First-principles data

compound; case; method; remark; result
Ir cluster with 6 atoms on a free-standing MoS2 single layer containing V_S at one in 16 top S sites; lowest in energy among the flat-lying isomers; r²SCAN+rVV10; the flat form isn't level; "min. d(Ir–Ir), intracluster 2.45 angstrom; closest contact with a surface S atom 2.18 angstrom; cluster net charge from Bader analysis 0.12 e; Hirshfeld-partitioned net spin moment on the supported cluster 3.4 μ_B; cluster–support adhesion energy, E_adh (gas-phase cluster fixed in the adsorbed geometry as reference, positive for binding) 9.49 eV"
a 2-atom Ir cluster on Si(100)-(2×1), with one OH and one H on each dimer, and every OH on the same side of the row; lowest form found, including any reaction with the surface; r²SCAN+rVV10; "an atom lies within the surface; it reacts with the surface, and a lower structure may well be missing"; "min. d(Ir–Ir), intracluster 2.93 angstrom; closest contact with a surface Si atom 2.26 angstrom; Hirshfeld-partitioned net spin moment on the supported cluster 0.0 μ_B; cluster–support adhesion energy, E_adh (gas-phase cluster fixed in the adsorbed geometry as reference, positive for binding) 10.68 eV"